{"formula": "orthorhombic HfSi2", "sg": "Cmcm", "case": "isolated [001] wire in vacuum, 0.82 nm in diameter,, 12-atom Hf4Si8 repeat unit", "xc": "r²SCAN", "remark": "magnetic here, unlike the bulk, perhaps spuriously; functionals differ widely on its moments; another spin state competes", "maximum atomic magnetic moment [μ_B]": 0.37, "lowest signed atom-resolved magnetic moment (positive along the largest moment) [μ_B]": -0.06, "sum of local magnetic moments per 12-atom cell [μ_B]": 0.23}
{"formula": "cubic AlSc", "sg": "Pm-3m", "case": "isolated [100] wire in vacuum, 1.32 nm in diameter,, 24-atom Al12Sc12 repeat unit", "xc": "RPBE on rescaled r2SCAN geometries", "maximum atomic magnetic moment [μ_B]": 0.12, "lowest signed atom-resolved magnetic moment (positive along the largest moment) [μ_B]": -0.02, "sum of local magnetic moments per 24-atom cell [μ_B]": 0.22}
{"formula": "Ti", "sg": "P63/mmc", "case": "free-standing 0.47 nm diameter [2-1-10] nanowire, 3 atoms per repeat", "xc": "RPBE on rescaled r2SCAN geometries", "maximum atomic magnetic moment [μ_B]": 0.60, "lowest signed atom-resolved magnetic moment (positive along the largest moment) [μ_B]": 0.56, "sum of local magnetic moments per 3-atom cell [μ_B]": 1.76}
{"formula": "tetragonal NbAs", "sg": "I41md", "case": "unsupported 1.13-nm-thick nanosheet with (112) faces, made, thickness: 10 atomic layers, termination: asymmetric (Nb on top), adsorbate: H (ordered, top side only), coverage: 3.2 atoms/nm²", "xc": "PBEsol on rescaled r2SCAN geometries", "remark": "functionals differ widely on its moments", "maximum atomic magnetic moment [μ_B]": 0.00}